Computed values

Formula & Symmetry & System & Functional & Remark & Energy of substitution [eV] \\
\hline
Ag3Te2 & P2 & In substituting for Ag (10-fold site), 1 in 18 & r²SCAN+rVV10 & doubtful: it includes the strain energy of another functional's geometry & -0.63 \\
CuLi₃Cl₄ & R3m, no. 160 & substitutional Br on the Cl site (site 4 of 4), sublattice concentration 1/16 & SevenNet-l3i5 (machine-learned potential) & - & 0.46 \\
Al₇Ti₆ & R3̄m, no. 166 & substitutional Ge on the Al site (6-fold site), sublattice concentration 1/28 & GGA-PBEsol & - & 0.07 \\
wurtzite cadmium selenide & P6₃mc, no. 186 & substitutional Si on the Se site, sublattice concentration 1/18 & r2SCAN meta-GGA & - & 4.31 \\
WMo3P6As2 & Cm & Si substituting for P (site 2 of 6), 1 in 18 & PET-OMAD-S (machine-learned potential) & - & 0.37 \\
Mg3Ga & Pmmn & Hg substituting for Ga, 1 in 8 & r²SCAN+D3(BJ)-ATM & - & -0.35 \\
Ta2WMoN4 & P2/m & Bi substituting for Ta (site 2 of 2), 1 in 8 & MS-B86bl & doubtful: it includes the strain energy of another functional's geometry & 6.97 \\
GeSiC3 & Cm & Sn substituting for C (site 6 of 6), 1 in 18 & GGA-PBEsol & - & 0.65 \\